DFT results

| formula | system | method | result |
|---|---|---|---|
| the first intermediate in the aqueous cleavage of the Si-O bond of SiF3-OHf(OH)3 (a cluster model of a silicate of Hf) by HF with H3O⁺ | 3 further explicit waters, etchant at 1 mol/L, its parts already together, associative path; at this point: adduct | ωB97M-V/SMD//B3LYP-D4 | Si–O(leaving group) Wiberg bond index 0.74; central Si atomic charge (IAO) 2.04 e; IAO atomic charge on the departing O atom -0.91 e |
| the second intermediate in the aqueous cleavage of the Si-O bond of Si(OH)3-OAl(OH)2(H2O) (a cluster model of a silicate of Al) by HF with H3O⁺ | 3 further explicit waters, etchant at 1 mol/L, its parts already together, associative path; at this point: adduct | ωB97M-V/SMD//B3LYP-D4 | Si–O(leaving group) Wiberg bond index 0.47 |
| first transition state for cleavage of the Si–O bond in the SiO2 cluster model Si(OSiH3)F2-OSiH3 by HF2⁻ in aqueous solution | no further explicit waters, etchant at 1 mol/L, associative path; at this point: Si-F forms | ωB97M-V/SMD//B3LYP-D4 | Si–O(leaving group) Wiberg bond index 0.76; central Si atomic charge (IAO) 2.04 e; IAO atomic charge on the departing O atom -1.02 e; Wiberg bond order (WBO) of the forming silicon–fluorine bond 0.13 |
| second transition state in the aqueous cleavage of the Si-O bond of Si(OSiH3)2(OH)-OH (a cluster model of SiO2) by HF2⁻ with NH4⁺ | 3 further explicit waters, etchant at 1 mol/L, its parts already together, associative path; at this point: H transfer | ωB97M-V/SMD//B3LYP-D4 | Si–O(leaving group) Wiberg bond index 0.70; central Si atomic charge (IAO) 1.91 e; IAO atomic charge on the departing O atom -0.87 e |
| intermediate in the aqueous cleavage of the Si-O bond of Si(CH3)2-O in the ring Si(CH3)2O(SiH2O)3 (a cluster model of a low-k organosilicate) by F⁻ | 3 further explicit waters, etchant at 1 mol/L, associative path; at this point: adduct | ωB97M-V/SMD//B3LYP-D4 | Si–O(leaving group) Wiberg bond index 0.46; central Si atomic charge (IAO) 1.68 e; IAO atomic charge on the departing O atom -1.01 e; Wiberg bond index of the newly formed Si–F bond 0.39 |
| third transition state in the aqueous cleavage of the Si-O bond of SiF-O at a corner of the prism Si6O9, on the edge between its two triangles, whose other corners bear H (a cluster model of SiO2) by water (helped by H3PO4) | 3 further explicit waters, etchant at 1 mol/L, associative path; at this point: Si-O breaks and 2 H transfers | ωB97M-V/SMD//B3LYP-D4 | Si–O(leaving group) Wiberg bond index 0.37; central Si atomic charge (IAO) 1.92 e; IAO atomic charge on the departing O atom -0.92 e |
| the first intermediate in the aqueous cleavage of the Si-O bond of Si(OH)2F-OSi(OH)3 (a cluster model of SiO2) by H3PO4 | 4 further explicit waters, etchant at 1 mol/L, associative path; at this point: adduct | ωB97M-V/SMD//B3LYP-D4 | Si–O(leaving group) Wiberg bond index 0.68; central Si atomic charge (IAO) 1.93 e; IAO atomic charge on the departing O atom -1.03 e |
| the intermediate in the aqueous cleavage of the Si-O bond of Si(CH2CH2CF3)(CH3)2-OSiH3 (a cluster model of a silylated oxide or low-k film) by acid hydrolysis with H3O⁺ | 3 further explicit waters, etchant at 1 mol/L, associative path; at this point: adduct | ωB97M-V/SMD//B3LYP-D4 | Si–O(leaving group) Wiberg bond index 0.34; central Si atomic charge (IAO) 1.50 e; IAO atomic charge on the departing O atom -0.85 e |